Relaxed structures from a DFT study of Au on Al's site at the Al core of the 90° Shockley partial in AlSb (F-43m)

They can include metastable forms and reference structures, such as a clean host or a free molecule. Learned potentials proposed many of the starting structures, and made any amorphous part.

Carriers that the clean core traps (288 Al and 288 Sb atoms, charge +2), relaxed in r2SCAN:
576
Lattice="21.3824 -21.4636 0.0156 23.9224 21.4636 -0.0279 0 0 17.4789" pbc="T T T"
Sb 22.251 -18.339 0.021
Al 24.746 -17.43 0.027
Sb 24.632 -14.755 0.015
Sb 17.07 -14.749 0.015
Al 19.599 -13.855 0.017
Al 27.115 -13.811 0.008
Sb 11.957 -11.182 0.026
Sb 19.563 -11.174 0.01
Sb 27.088 -11.15 0.002
Al 22.089 -10.284 0.007
Sb 22.128 -7.604 0.003
Al 9.388 -6.666 0.022
Al 24.651 -6.702 0
Al 32.134 -6.75 0.018
Sb 32.196 -4.074 0.018
Sb 9.309 -3.973 0.027
Al 4.183 -3.121 0.023
Al 1.243 0.455 0.035
Al 15.676 0.702 0.002
Sb 8.298 3.135 0
Sb 38.588 3.085 0.015
Al 25.568 4.044 -0.008
Al 41.113 4.035 -0.004
Sb 33.326 6.649 0.037
Sb 18.184 6.731 -0.005
Sb 25.688 6.718 -0.003
Al 20.699 7.609 -0.008
Al 28.228 7.605 0.005
Al 35.871 7.571 0.005
Sb 13.217 10.26 -0.015
Sb 20.722 10.276 0.001
Sb 28.271 10.287 0.002
Al 15.721 11.125 0.024
Al 23.229 11.184 -0.006
Al 30.805 11.18 0.018
Sb 23.191 13.86 -0.007
Sb 30.785 13.871 0.002
Al 18.188 14.672 -0.011
Al 25.703 14.759 -0.007
Sb 25.591 17.435 -0.014
Al 20.551 18.312 -0.016
Sb 3.805 -0.453 0.113
Al 8.782 0.475 0.104
Al 33.304 3.945 0.089
Sb 15.695 13.781 0.072
Al 34.717 -3.279 0.213
Sb 35.252 -0.669 0.736
Sb 37.897 -0.667 1.934
Al 12.016 0.717 1.91
Al 13.254 -6.646 2.133
Sb 13.307 -3.936 2.056
Al 15.935 -3.144 2.143
Sb 31.345 -0.501 2.124
Al 26.475 0.468 2.1
Sb 11.85 3.318 2.127
Al 9.457 7.66 2.13
Sb 18.489 -18.325 2.198
Al 21.002 -17.422 2.205
Sb 20.872 -14.75 2.198
Sb 28.359 -14.713 2.179
Al 15.754 -13.897 2.201
Al 23.383 -13.855 2.197
Sb 15.75 -11.193 2.193
Sb 23.343 -11.181 2.189
Sb 30.824 -11.159 2.168
Al 33.346 -10.352 2.18
Al 10.691 -10.251 2.216
Al 18.291 -10.293 2.197
Al 25.849 -10.275 2.19
Sb 33.338 -7.707 2.184
Sb 18.335 -7.601 2.199
Sb 25.881 -7.603 2.183
Sb 10.7 -7.536 2.208
Al 20.879 -6.714 2.188
Al 28.392 -6.717 2.178
Sb 5.506 -3.991 2.214
Sb 21.015 -4.03 2.19
Sb 28.494 -4.041 2.174
Al 38.263 -3.309 2.19
Al 31.006 -3.176 2.197
Al 23.56 -3.117 2.176
Al 8.032 -3.041 2.247
Sb 16.398 -0.477 2.223
Sb 23.911 -0.45 2.157
Al 18.973 0.455 2.168
Al 42.8 0.474 2.157
Sb 4.609 3.119 2.195
Sb 19.267 3.119 2.172
Sb 26.834 3.131 2.164
Al 37.184 3.89 2.197
Al 21.798 4.029 2.171
Al 29.416 4 2.177
Al 7.058 4.094 2.165
Al 14.374 4.123 2.202
Sb 37.134 6.609 2.182
Sb 21.919 6.701 2.179
Sb 29.503 6.687 2.183
Sb 14.433 6.768 2.176
Al 16.953 7.598 2.189
Al 24.438 7.615 2.18
Al 32.06 7.558 2.231
Sb 16.967 10.254 2.204
Sb 24.483 10.293 2.182
Sb 32.088 10.265 2.203
Al 19.468 11.153 2.187
Al 27.006 11.194 2.185
Sb 19.43 13.821 2.188
Sb 26.985 13.877 2.181
Al 21.923 14.737 2.179
Al 29.511 14.786 2.189
Sb 21.805 17.41 2.169
Al 24.294 18.326 2.168
Sb 23.941 20.998 2.178
Al 35.833 -6.858 2.298
Al 5.131 0.47 2.263
Sb 34.536 3.035 2.324
Sb 35.797 -4.208 2.426
Sb 7.763 -0.356 2.426
Al 33.792 0.456 2.657
Sb 12.745 -0.473 4.152
Al 38.91 0.453 4.237
Al 12.115 -3.099 4.303
Sb 27.591 -0.454 4.321
Sb 41.498 -0.464 4.28
Al 30.098 0.462 4.252
Sb 15.555 3.137 4.349
Al 25.574 4.034 4.347
Al 41.108 4.025 4.347
Sb 10.7 6.84 4.321
Al 20.553 18.332 4.346
Sb 22.256 -18.337 4.388
Al 24.751 -17.43 4.396
Sb 17.068 -14.761 4.38
Sb 24.626 -14.761 4.383
Al 19.597 -13.866 4.381
Al 27.12 -13.857 4.381
Sb 11.959 -11.195 4.393
Sb 19.567 -11.186 4.375
Sb 27.074 -11.194 4.372
Al 14.487 -10.25 4.371
Al 22.091 -10.292 4.373
Al 29.573 -10.314 4.36
Sb 29.573 -7.664 4.363
Sb 22.132 -7.614 4.366
Sb 14.507 -7.538 4.352
Al 32.095 -6.89 4.369
Al 17.068 -6.674 4.375
Al 24.651 -6.706 4.365
Al 9.442 -6.576 4.401
Sb 32.092 -4.256 4.358
Sb 39.489 -4.105 4.403
Sb 17.163 -3.976 4.382
Sb 24.779 -4.03 4.356
Sb 9.452 -3.84 4.411
Al 4.152 -3.132 4.387
Al 19.756 -3.119 4.363
Al 27.3 -3.125 4.354
Sb 3.8 -0.459 4.382
Sb 20.095 -0.449 4.403
Al 1.265 0.461 4.359
Al 15.239 0.485 4.427
Al 22.678 0.459 4.353
Sb 23.028 3.123 4.352
Sb 30.664 3.094 4.388
Sb 38.564 3.111 4.363
Sb 8.213 3.266 4.392
Al 18.07 4.026 4.366
Al 10.668 4.207 4.379
Sb 33.321 6.636 4.443
Sb 18.166 6.691 4.372
Sb 25.697 6.714 4.358
Al 20.678 7.589 4.364
Al 28.237 7.611 4.362
Al 35.872 7.555 4.376
Al 13.212 7.651 4.367
Sb 13.21 10.295 4.367
Sb 20.713 10.257 4.366
Sb 28.287 10.301 4.365
Al 15.73 11.112 4.398
Al 23.218 11.172 4.367
Al 30.824 11.211 4.378
Sb 15.715 13.758 4.442
Sb 23.182 13.847 4.363
Sb 30.83 13.918 4.369
Al 18.189 14.691 4.382
Al 25.691 14.747 4.362
Sb 25.57 17.422 4.354
Al 33.291 3.931 4.509
Al 34.513 -3.305 4.603
Al 8.807 0.684 4.747
Sb 34.012 -0.683 5.141
Al 11.129 0.683 5.913
Sb 31.354 -0.67 6.304
Sb 18.348 -7.594 6.543
Al 20.889 -6.709 6.546
Sb 28.444 -4.091 6.547
Sb 21.022 -4.031 6.534
Al 30.959 -3.301 6.531
Al 23.565 -3.118 6.538
Sb 23.912 -0.453 6.528
Sb 37.908 -0.513 6.475
Al 26.444 0.484 6.519
Al 42.785 0.459 6.469
Sb 19.272 3.107 6.547
Sb 26.812 3.143 6.542
Sb 11.904 3.192 6.473
Al 21.798 4.018 6.538
Al 29.378 4.031 6.545
Al 14.391 4.072 6.542
Sb 14.435 6.728 6.534
Sb 21.918 6.694 6.546
Al 24.439 7.602 6.544
Al 9.458 7.66 6.526
Sb 24.478 10.279 6.548
Sb 26.966 13.852 6.546
Al 21.927 14.747 6.546
Al 29.488 14.75 6.55
Sb 21.81 17.424 6.535
Al 24.301 18.337 6.539
Sb 23.967 21.014 6.516
Sb 18.464 -18.338 6.563
Al 20.983 -17.437 6.571
Sb 20.861 -14.762 6.569
Sb 28.352 -14.708 6.585
Al 15.799 -13.851 6.566
Al 23.373 -13.868 6.569
Sb 15.771 -11.162 6.552
Sb 23.332 -11.193 6.561
Sb 30.823 -11.154 6.551
Al 10.693 -10.254 6.578
Al 18.308 -10.278 6.556
Al 25.838 -10.291 6.555
Al 33.339 -10.324 6.57
Sb 33.335 -7.676 6.579
Sb 25.862 -7.623 6.552
Sb 10.703 -7.54 6.58
Al 28.373 -6.754 6.55
Al 35.842 -6.848 6.636
Al 13.253 -6.628 6.558
Sb 5.46 -4.037 6.566
Sb 13.308 -3.916 6.565
Al 38.227 -3.194 6.565
Al 7.967 -3.075 6.583
Al 15.917 -3.054 6.59
Al 4.882 0.452 6.624
Al 18.824 0.454 6.598
Sb 4.585 3.126 6.577
Al 37.281 4.012 6.583
Al 7.042 4.098 6.604
Sb 29.489 6.711 6.556
Sb 37.193 6.697 6.56
Al 16.944 7.591 6.561
Al 32.041 7.589 6.598
Sb 16.968 10.248 6.581
Sb 32.082 10.286 6.57
Al 19.472 11.139 6.553
Al 27.001 11.173 6.55
Sb 19.444 13.802 6.552
Sb 35.811 -4.197 6.715
Sb 7.368 -0.453 6.686
Sb 16.209 -0.376 6.745
Sb 34.741 3.084 6.7
Al 35.477 0.5 7.022
Sb 11.121 -0.443 8.375
Al 11.785 -3.046 8.646
Sb 27.761 -0.45 8.64
Al 39.162 0.444 8.607
Al 30.357 0.459 8.603
Sb 19.564 -11.176 8.745
Sb 27.086 -11.149 8.745
Al 14.497 -10.276 8.741
Al 22.09 -10.284 8.745
Al 29.592 -10.263 8.733
Sb 14.541 -7.581 8.717
Sb 22.128 -7.604 8.737
Sb 29.619 -7.601 8.739
Al 17.094 -6.705 8.732
Al 24.651 -6.701 8.736
Sb 39.482 -4.129 8.723
Sb 17.227 -4.024 8.718
Sb 24.782 -4.02 8.727
Al 19.794 -3.132 8.724
Al 27.309 -3.11 8.725
Sb 20.171 -0.471 8.7
Sb 41.67 -0.469 8.694
Al 22.698 0.463 8.7
Sb 8.297 3.123 8.742
Sb 23.031 3.126 8.724
Sb 30.695 3.115 8.704
Sb 15.641 3.265 8.731
Al 25.569 4.042 8.728
Al 41.114 4.033 8.736
Al 10.73 4.126 8.665
Al 18.133 4.092 8.732
Sb 18.206 6.743 8.74
Sb 25.688 6.715 8.735
Sb 10.706 6.775 8.69
Al 13.211 7.621 8.717
Al 20.709 7.622 8.734
Al 28.225 7.6 8.744
Al 35.871 7.57 8.745
Sb 13.213 10.266 8.724
Sb 20.729 10.286 8.741
Sb 28.265 10.28 8.742
Al 23.233 11.189 8.734
Sb 23.191 13.863 8.733
Sb 30.769 13.855 8.743
Al 18.189 14.675 8.729
Al 25.701 14.758 8.733
Sb 25.583 17.433 8.726
Al 20.554 18.313 8.724
Sb 22.239 -18.342 8.762
Al 24.732 -17.431 8.77
Sb 17.071 -14.751 8.756
Sb 24.627 -14.756 8.757
Al 19.6 -13.858 8.755
Al 27.11 -13.811 8.755
Sb 11.958 -11.183 8.767
Al 9.367 -6.683 8.765
Al 32.134 -6.749 8.757
Sb 32.197 -4.073 8.757
Sb 9.273 -4.002 8.772
Al 4.171 -3.124 8.765
Al 8.633 0.435 8.842
Al 1.231 0.452 8.777
Sb 38.589 3.084 8.756
Al 33.303 3.945 8.828
Sb 33.325 6.648 8.776
Al 15.72 11.128 8.765
Al 30.798 11.169 8.758
Sb 15.696 13.784 8.811
Sb 3.783 -0.458 8.855
Al 34.719 -3.278 8.952
Al 15.081 0.681 9.032
Sb 35.253 -0.669 9.476
Al 12.732 0.681 10.162
Sb 37.898 -0.666 10.674
Sb 13.325 -3.899 10.767
Al 26.487 0.47 10.829
Sb 11.939 3.186 10.814
Sb 18.488 -18.326 10.941
Al 20.999 -17.422 10.949
Sb 20.871 -14.75 10.939
Sb 28.359 -14.721 10.919
Al 15.754 -13.897 10.941
Al 23.381 -13.855 10.939
Sb 15.75 -11.194 10.933
Sb 23.341 -11.18 10.929
Sb 30.823 -11.162 10.908
Al 18.292 -10.295 10.931
Al 25.847 -10.272 10.931
Al 33.343 -10.348 10.919
Sb 33.337 -7.704 10.924
Sb 18.339 -7.606 10.926
Sb 25.879 -7.6 10.922
Sb 10.71 -7.528 10.943
Al 20.88 -6.714 10.923
Al 28.389 -6.711 10.919
Al 13.261 -6.61 10.863
Sb 21.02 -4.032 10.916
Sb 28.491 -4.036 10.913
Al 38.264 -3.308 10.93
Al 31.004 -3.175 10.936
Al 15.968 -3.081 10.879
Al 23.563 -3.115 10.91
Sb 16.57 -0.462 10.922
Sb 31.34 -0.5 10.862
Sb 23.932 -0.449 10.873
Al 19.06 0.45 10.916
Al 42.806 0.474 10.905
Sb 4.599 3.114 10.934
Sb 19.306 3.12 10.91
Sb 26.838 3.133 10.902
Al 37.184 3.89 10.937
Al 21.817 4.034 10.914
Al 29.418 4.002 10.916
Al 7.051 4.082 10.892
Al 14.379 4.173 10.872
Sb 37.133 6.609 10.922
Sb 21.931 6.706 10.918
Sb 29.505 6.69 10.922
Sb 14.454 6.807 10.918
Al 16.968 7.62 10.923
Al 24.445 7.618 10.921
Al 9.459 7.655 10.863
Sb 16.978 10.271 10.944
Sb 24.485 10.295 10.922
Sb 32.091 10.268 10.942
Al 19.476 11.166 10.926
Al 27.007 11.193 10.925
Sb 19.435 13.831 10.928
Sb 26.981 13.874 10.922
Al 21.927 14.743 10.92
Al 29.505 14.78 10.93
Sb 21.808 17.415 10.911
Al 24.296 18.329 10.912
Sb 23.95 21.001 10.934
Al 10.695 -10.243 10.954
Al 35.833 -6.856 11.038
Sb 5.493 -4.001 10.955
Al 8.015 -3.051 10.993
Al 5.096 0.461 11.016
Al 32.062 7.561 10.97
Sb 34.534 3.035 11.063
Sb 35.797 -4.206 11.166
Sb 7.695 -0.379 11.186
Al 33.789 0.456 11.395
Sb 12.79 -0.405 12.691
Al 12.161 -3.01 13.007
Sb 41.497 -0.463 13.023
Al 15.289 0.456 13.038
Al 30.096 0.464 12.992
Al 38.91 0.454 12.978
Sb 15.568 3.128 13.024
Al 10.712 4.156 12.997
Sb 10.712 6.803 13.033
Sb 22.258 -18.337 13.133
Al 24.753 -17.431 13.136
Sb 17.067 -14.76 13.12
Sb 24.627 -14.762 13.124
Al 19.597 -13.865 13.121
Al 27.121 -13.858 13.116
Sb 11.96 -11.192 13.131
Sb 19.566 -11.185 13.114
Sb 27.074 -11.193 13.111
Al 22.09 -10.29 13.113
Al 29.573 -10.314 13.096
Al 14.487 -10.244 13.107
Sb 29.571 -7.663 13.102
Sb 22.131 -7.612 13.105
Sb 14.509 -7.53 13.08
Al 32.093 -6.89 13.11
Al 17.078 -6.691 13.106
Al 24.649 -6.702 13.105
Al 9.455 -6.556 13.132
Sb 32.09 -4.255 13.098
Sb 39.489 -4.103 13.144
Sb 17.189 -4.003 13.093
Sb 24.777 -4.026 13.095
Sb 9.489 -3.82 13.136
Al 4.156 -3.132 13.131
Al 19.779 -3.127 13.1
Al 27.299 -3.121 13.095
Sb 20.218 -0.469 13.116
Sb 27.588 -0.45 13.063
Al 1.276 0.463 13.121
Al 22.759 0.46 13.095
Sb 23.047 3.129 13.096
Sb 30.664 3.095 13.129
Sb 38.563 3.111 13.103
Sb 8.237 3.254 13.108
Al 18.071 4.025 13.078
Al 25.587 4.041 13.091
Al 41.107 4.025 13.089
Sb 18.176 6.693 13.103
Sb 25.706 6.721 13.099
Al 20.685 7.592 13.099
Al 28.244 7.617 13.103
Al 35.872 7.558 13.115
Al 13.208 7.663 13.09
Sb 13.207 10.304 13.108
Sb 20.717 10.261 13.104
Sb 28.293 10.307 13.105
Al 15.729 11.116 13.135
Al 23.222 11.175 13.107
Al 30.83 11.22 13.117
Sb 23.184 13.85 13.104
Sb 30.842 13.927 13.107
Al 18.189 14.693 13.123
Al 25.693 14.75 13.104
Sb 25.573 17.424 13.097
Al 20.553 18.333 13.088
Sb 3.815 -0.458 13.163
Al 33.29 3.932 13.249
Sb 33.321 6.638 13.183
Sb 15.715 13.761 13.182
Al 34.511 -3.304 13.342
Al 8.819 0.667 13.453
Sb 34.008 -0.683 13.88
Al 11.207 0.735 14.485
Sb 31.35 -0.67 15.045
Sb 37.903 -0.513 15.213
Al 42.782 0.46 15.212
Sb 11.893 3.228 15.173
Al 14.377 4.081 15.173
Al 9.469 7.647 15.232
Sb 18.466 -18.336 15.305
Al 20.986 -17.435 15.313
Sb 20.86 -14.76 15.31
Sb 28.361 -14.71 15.318
Al 23.374 -13.866 15.309
Al 15.798 -13.849 15.305
Sb 15.77 -11.159 15.288
Sb 23.331 -11.191 15.301
Sb 30.827 -11.164 15.281
Al 18.309 -10.281 15.297
Al 25.838 -10.289 15.293
Al 33.339 -10.323 15.311
Al 10.697 -10.248 15.316
Sb 33.334 -7.676 15.321
Sb 18.35 -7.599 15.285
Sb 25.861 -7.621 15.292
Sb 10.71 -7.531 15.312
Al 28.372 -6.753 15.29
Al 20.89 -6.713 15.29
Al 13.259 -6.62 15.286
Sb 28.442 -4.09 15.288
Sb 5.482 -4.027 15.305
Sb 21.029 -4.035 15.279
Sb 13.316 -3.902 15.279
Al 30.957 -3.3 15.272
Al 38.224 -3.194 15.305
Al 8 -3.081 15.306
Al 15.946 -3.14 15.309
Al 23.572 -3.119 15.284
Sb 16.395 -0.474 15.269
Sb 23.933 -0.454 15.294
Al 18.977 0.455 15.282
Al 26.459 0.486 15.274
Sb 4.606 3.128 15.312
Sb 19.273 3.119 15.273
Sb 26.818 3.146 15.288
Al 21.806 4.027 15.277
Al 29.382 4.034 15.288
Al 37.279 4.013 15.323
Al 7.063 4.098 15.313
Sb 14.437 6.734 15.258
Sb 21.922 6.7 15.284
Sb 29.493 6.715 15.297
Sb 37.192 6.697 15.299
Al 16.947 7.594 15.283
Al 24.444 7.607 15.284
Al 32.044 7.593 15.338
Sb 16.968 10.25 15.317
Sb 24.482 10.284 15.289
Sb 32.085 10.292 15.31
Al 19.473 11.139 15.29
Al 27.006 11.18 15.29
Sb 19.445 13.802 15.292
Sb 26.976 13.86 15.286
Al 21.927 14.747 15.287
Al 29.5 14.759 15.287
Sb 21.811 17.424 15.276
Al 24.301 18.338 15.281
Sb 23.964 21.014 15.264
Al 35.841 -6.848 15.376
Al 4.95 0.46 15.387
Sb 34.74 3.085 15.439
Sb 35.809 -4.197 15.455
Sb 7.467 -0.448 15.462
Al 35.474 0.499 15.761
Sb 11.427 -0.379 17.082
Al 39.156 0.444 17.345
Al 30.359 0.458 17.348
Al 11.842 -3.054 17.401
Sb 27.764 -0.451 17.394
Sb 41.66 -0.471 17.431
Sb 30.697 3.115 17.446
Sb 15.553 3.301 17.44
Al 10.707 4.162 17.356
Sb 10.704 6.799 17.422
Al 13.217 7.614 17.447
Al 14.497 -10.277 17.479
Al 29.596 -10.271 17.465
Sb 14.537 -7.58 17.452
Sb 29.62 -7.607 17.475
Al 17.095 -6.72 17.477
Sb 39.48 -4.131 17.463
Sb 17.235 -4.037 17.469
Sb 24.783 -4.022 17.474
Al 19.803 -3.141 17.469
Al 27.31 -3.111 17.468
Sb 20.163 -0.475 17.467
Al 22.698 0.463 17.459
Sb 23.025 3.126 17.467
Al 18.117 4.078 17.461
